First-principles data

Sr$_3$Bi$_2$O in Cmcm, no. 63 / PBEsol / computed band gap: 0.00 eV
W5Ag in Cmmm / WC / computed band gap: 0.00 eV
MgCdTe2 in Pmn21, (100) surface, 11.4 Å film / r2SCAN / computed band gap: 2.52 eV
ZrGeSSe3 in Cmc21 / HSE03 / computed band gap: 1.19 eV
PtNiAl3 in P3m1, (11-20) surface, 8.2 Å film / r2SCAN+rVV10 / computed band gap: 0.00 eV
Zr$_4$AsSe$_3$S$_2$ in C2/m, no. 12 / TM / computed band gap: 0.00 eV
Ti3Pd7 in C2/m, (100) surface, 13.7 Å film / HSE06 / computed band gap: 0.00 eV
Cs2HgSnTe4 in I-42m, No. 121, (100)-oriented surface, 4.5 Å film / r2SCAN / computed band gap: 1.74 eV
MgIrRhAl in F-43m, (110) surface, 10.7 Å film / HSE12s / computed band gap: 0.00 eV
IrCoAl$_2$, film with its surfaces parallel to the (110) planes, about 10 Å thick, with Si for the outermost Al / HSE06 / computed band gap: 0.00 eV
AuSb(11$\bar{2}$0) surface in R$\bar{3}$m, no. 166, 6.1 Å film / rev-vdW-DF2 / computed band gap: 0.00 eV
BiPO4 in Cmcm, (100) surface, 7.0 Å film / HSE06 / computed band gap: 5.34 eV; vs experiment: bulk BiPO4 (phase not stated): band gap 4.2 eV (approximate value)
Sc$_5$Ni in P$\bar{1}$, no. 2 / OFR2 / computed band gap: 0.00 eV
Nb$_2$Pt$_2$S$_6$TeSe in Cm, no. 8 / HSE06+D3(BJ) / computed band gap: 0.00 eV
La$_2$Fe$_4$AsPN$_2$ in Amm2, no. 38 / N12-SX / computed band gap: 0.00 eV
Bi$_3$PS$_3$(0 1 0) surface in P2$_1$/m, no. 11, 4.1 Å film / N12-SX / computed band gap: 1.69 eV
BaBi$_3$ in Pm$\bar{3}$m, no. 221 / PBEsol / computed band gap: 0.00 eV
BaPdTe, film with its surfaces parallel to the (110) planes, about 11 Å thick (on the ordered crystal's own axes), with Sr for the outermost Ba / PBEsol / computed band gap: 0.53 eV
Be$_3$HgTe$_4$ in P$\bar{4}$3m, no. 215 / DD-r2SCANH / computed band gap: 1.85 eV
CaHg$_2$ in P6/mmm, no. 191 / HSEsol / computed band gap: 0.00 eV
LaYCo$_2$ in Amm2, no. 38 / HSE06 / computed band gap: 0.00 eV
PbSnSSe in C2/m, no. 12 / HSE12 / computed band gap: 0.36 eV
Ti$_2$BN(1 0 0) surface in Cmcm, no. 63, 4.7 Å film / PBEsol / computed band gap: 0.00 eV
InGaB$_2$As$_4$(0 1 0) surface in P1, no. 1, 9.2 Å film / HSE06 / computed band gap: 1.08 eV